Simulation summary

TaNbCrRu (P4mm), (110) surface, 6.6 Å film
functional: DFT-r2SCAN
net magnetization: 0.43 Bohr magnetons per atom

hexagonal PdYMg (P-62m), (10-10) facet, slab thickness = 6.4 Å
functional: DFT-PBEsol
density of states N(E) averaged over approximately E<sub>F</sub> ± 0.2 eV: 0.788 states/eV per atom

hexagonal Rh<sub>5</sub>W (P-62m), neutral rhodium antisite on the tungsten site (Rh<sub>W</sub>), simulation box of 36 atoms
functional: rMS-RPBEl
density of states N(E) averaged over approximately E<sub>F</sub> ± 0.4 eV: 1.085 states/eV per atom

tetragonal Zn<sub>4</sub>YSr<sub>3</sub> (P4/mmm), (110) facet, slab thickness = 5.3 Å
functional: HISS
remark: doubtful
density of states N(E) averaged over approximately E<sub>F</sub> ± 0.2 eV: 0.638 states/eV per atom